We ran r²SCAN+rVV10 on the reaction O-H* + Hf(NMe2)4 → O-Hf(NMe2)3* + HNMe2 (Hf(NMe2)4 = tetrakis(dimethylamido)hafnium) at a full inhibitor layer of CF3COOH (bound by CF3COOH + OH* → C2O2F3* + H2O; 4.2 per nm²), less one molecule per cell, on amorphous HfO2 with 6.7×10¹⁴ OH/cm² (1.19 nm² supercell) (remark: not checked against measurements; from a constrained structure, not a true saddle; one patch of a glass that a learned potential made) and found that its ΔE_TS (vs. separated reactants) is -0.52 eV, its activation energy E_a referenced to the adsorbed state is 0.44 eV and its inhibitor-induced shift in transition-state energy (inhibited minus uninhibited surface, each at its best site) is 1.54 eV.
We ran HSE06-D3(BJ)//r²SCAN+rVV10 on the reaction O-H* + MoOF4 → O-MoOF3* + HF at a full inhibitor layer of acetic acid (bound by AcOH + OH* → C2H3O2* + H2O; 3.4 per nm²) on amorphous SiO2 with 4.1×10¹⁴ OH/cm² (1.45 nm² supercell) (remark: not checked against measurements; one patch of a glass that a learned potential made; the slab has a lower form) and found that its ΔE_TS (vs. separated reactants) is 0.96 eV, its activation energy E_a referenced to the adsorbed state is 1.96 eV, its inhibitor-induced shift in transition-state energy (inhibited minus uninhibited surface, each at its best site) is 1.47 eV, its ΔE, separated reactants → adsorbed products is -0.11 eV and its reaction energy between isolated reactants and isolated products is 0.08 eV.